Simulation summary

Nd3Zn3Ge4 (I-43d) | r²SCAN+rVV10 | modulus of rigidity: 32 GPa | Young's modulus E: 84 GPa